At the Boltzmann equation in PET-OMat, on a structure that the potential relaxed and DFT didn't, with Bi's mass set to 74.9 level, BiAc (Fm-3m) (temperature: 300, mass of: Bi, mass: 74.9) (remark: without scattering by electrons; metallic, and in good metals electrons carry most of the heat; the lattice part leaves out scattering by electrons, so may be too high) shows a c-axis lattice thermal conductivity κl at T = 300 K from Boltzmann transport with a machine-learning force field (MLFF) and a modified mass for one atomic species of 9.51 W/(m K).